DFT results

| formula | space group | case | method | remark | result |
|---|---|---|---|---|---|
| AlZnSiN₃ | P1, No. 1 | Pb on the Al site, site fraction 1/6 | vdW-DF2 | - | total magnetization of the cell 0.997 μ_B; largest local spin magnetic moment μ_spin 0.199 μ_B |
| chalcopyrite zinc tin arsenide | I4̄2d, No. 122 | Ta on the Sn site, site fraction 1/8 | SCAN+rVV10 | - | total magnetization of the cell 0.926 μ_B; largest local spin magnetic moment μ_spin 0.535 μ_B |
| K₂PdF₄ (potassium tetrafluoropalladate(II)) | P4/mmm, No. 123 | neutral vacancy on the F sublattice, cell size N_atoms = 28 | r²SCAN+D3(BJ) | - | total magnetization of the cell 1 μ_B; largest local spin magnetic moment μ_spin 0.598 μ_B |
| geikielite (magnesium titanate) | - | Fe on the Mg site, site fraction 1/8 | rMS-RPBEl | - | total magnetization of the cell 4 μ_B; largest local spin magnetic moment μ_spin 3.601 μ_B |
| AlN | F-43m | Ag substituting for Al, 1 in 27 | PBEsol | - | total magnetization of the cell 2 μ_B; largest local spin magnetic moment μ_spin 0.397 μ_B |
| TiYNO₂ | I2₁2₁2₁, No. 24 | neutral vacancy on the Ti sublattice, cell size N_atoms = 40 | PBEsol | - | total magnetization of the cell 2 μ_B; largest local spin magnetic moment μ_spin 0.293 μ_B |
| MgCd2Se3 | Cm | P substituting for Se (site 2 of 6), 1 in 12 | mBEEF | doubtful: the moment doesn't fit the electron count, so bands are partly filled on this k-mesh | total magnetization of the cell 0.775 μ_B; largest local spin magnetic moment μ_spin 0.201 μ_B |
| Mg5Zn3O8 | P2/m | neutral Mg vacancy (site 2 of 3), 32-atom cell | MS0 | - | total magnetization of the cell 2 μ_B; largest local spin magnetic moment μ_spin 0.217 μ_B |
| TmAl3B4O12 | R32 | neutral B vacancy (site 1 of 2), 40-atom cell | r2SCAN | doubtful: the cell isn't fully relaxed | total magnetization of the cell 7 μ_B; largest local spin magnetic moment μ_spin 1.966 μ_B |
| Zn₂Cd₃Mg₃Se₈ | P4̄, No. 81 | neutral vacancy on the Cd sublattice (site 2 of 2), cell size N_atoms = 32 | r2SCAN | doubtful: the moment doesn't fit the electron count, so bands are partly filled on this k-mesh | total magnetization of the cell 1.841 μ_B; largest local spin magnetic moment μ_spin 0.281 μ_B |
| CsClF2 | C2/m | S substituting for Cl, 1 in 8 | r2SCAN | - | total magnetization of the cell 1 μ_B; largest local spin magnetic moment μ_spin 0.392 μ_B |
| MnFr₂Cl₄ | I4/mmm, No. 139 | neutral vacancy on the Cl sublattice (next to 1 Mn), cell size N_atoms = 28 | r2SCAN | - | total magnetization of the cell 1 μ_B; largest local spin magnetic moment μ_spin 4.537 μ_B |
| hafnon (hafnium silicate) | - | Cd on the Si site, site fraction 1/6 | mBJ | - | total magnetization of the cell 2 μ_B; largest local spin magnetic moment μ_spin 0.592 μ_B |
| CuZn2AlTe4 | I-42m | Pb substituting for Al, 1 in 5 | PBEsol | doubtful: the k-mesh, or the interpolation on it, may be too coarse | total magnetization of the cell 0.242 μ_B; largest local spin magnetic moment μ_spin 0.021 μ_B |
| fergusonite lutetium tantalate | C2/c, No. 15 | Ni on the Ta site, site fraction 1/4 | PBEsol | - | total magnetization of the cell 1 μ_B; largest local spin magnetic moment μ_spin 0.305 μ_B |
| AlGaSc₂N₄ | I4̄, No. 82 | neutral N self-interstitial, cell size N_atoms = 32 | LDA | - | total magnetization of the cell 1 μ_B; largest local spin magnetic moment μ_spin 0.346 μ_B |
| MgI₂ (magnesium iodide) | P3m1, No. 156 | Te on the I site (site 3 of 6), site fraction 1/24 | rVV10 | doubtful: the moment doesn't fit the electron count, so bands are partly filled on this k-mesh | total magnetization of the cell 0.778 μ_B; largest local spin magnetic moment μ_spin 0.359 μ_B |
| GaMnInF₆ | P312, No. 149 | neutral Li at an interstitial site, cell size N_atoms = 27 | OFR2 | - | total magnetization of the cell 14 μ_B; largest local spin magnetic moment μ_spin 4.560 μ_B |
| hexagonal perovskite Ta₄Ba₅O₁₅ | - | As on the O site (site 3 of 3), site fraction 1/15 | HSE06 | doubtful | total magnetization of the cell 0.000 μ_B; largest local spin magnetic moment μ_spin 0.000 μ_B |
| CoK₃N₆O₁₂ | Fm3̄, No. 202 | neutral vacancy on the K sublattice (site 1 of 2), cell size N_atoms = 44 | BEEF-vdW | - | total magnetization of the cell 1.001 μ_B; largest local spin magnetic moment μ_spin 0.057 μ_B |
| InN (indium nitride) | F4̄3m, No. 216 | Cr on the In site, site fraction 1/16 | LDA | doubtful: the moment doesn't fit the electron count, so bands are partly filled on this k-mesh | total magnetization of the cell 2.037 μ_B; largest local spin magnetic moment μ_spin 1.863 μ_B |
| Ba2Pd4SbS7 | P1 | far pair | PBEsol | doubtful | total magnetization of the cell 0.333 μ_B; largest local spin magnetic moment μ_spin 0.077 μ_B |
| Co₅Ru₃Si₈ | R3, No. 146 | Pt on the Co site (next to 7 Si), site fraction 1/10 | LDA | - | total magnetization of the cell 0.004 μ_B; largest local spin magnetic moment μ_spin 0.002 μ_B |
| molybdite (molybdenum(VI) oxide) | - | Ag on the Mo site, 12.5% Ag-doped | LDA | doubtful: the moment doesn't fit the electron count, so bands are partly filled on this k-mesh | total magnetization of the cell 2.541 μ_B; largest local spin magnetic moment μ_spin 1.039 μ_B |
| monoclinic gallium(III) sulfide | - | Pb on the Ga site (site 2 of 2), site fraction 1/12 | PBEsol+D3(BJ) | - | total magnetization of the cell 0.999 μ_B; largest local spin magnetic moment μ_spin 0.198 μ_B |
| Na₃AlF₆ (sodium aluminum fluoride) | P2₁/c, No. 14 | Pb on the Al site, site fraction 1/4 | WC | - | total magnetization of the cell 1 μ_B; largest local spin magnetic moment μ_spin 0.310 μ_B |
| O1-NiO2 | P-3m1 | Br substituting for O, 16.7% Br | LDA | doubtful: the moment doesn't fit the electron count, so bands are partly filled on this k-mesh | total magnetization of the cell 0.897 μ_B; largest local spin magnetic moment μ_spin 0.194 μ_B |
| Mn2CoAl | F-43m | Au substituting for Co, 1 in 8 | optB88-vdW | doubtful: the moment doesn't fit the electron count, so bands are partly filled on this k-mesh | total magnetization of the cell 41.81 μ_B; largest local spin magnetic moment μ_spin 2.824 μ_B |
| haradaite (VSrSi₂O₇) | - | P on the O site (site 4 of 4), site fraction 1/28 | WC | - | total magnetization of the cell 3 μ_B; largest local spin magnetic moment μ_spin 1.005 μ_B |
| chalcopyrite cadmium silicon arsenide | - | Au on the Cd site, site fraction 1/10 | r²SCAN+D3(BJ)-ATM | - | total magnetization of the cell 0.926 μ_B; largest local spin magnetic moment μ_spin 0.143 μ_B |
| galena (lead(II) sulfide) | Fm3̄m, No. 225 | Rh on the Pb site, site fraction 1/16 | PBEsol | doubtful | total magnetization of the cell 1 μ_B; largest local spin magnetic moment μ_spin 0.321 μ_B |
| CrLiKO₄ | I4̄, No. 82 | Ta on the Cr site, site fraction 1/4 | r²SCAN+rVV10 | - | total magnetization of the cell 1 μ_B |